LaN$_2$ (#139)
functional: HSE06
volume: 14 A^3/atom

P$_2$V (#12), -0.8% [001] uniaxial strain
functional: r2SCAN
volume: 14 A^3/atom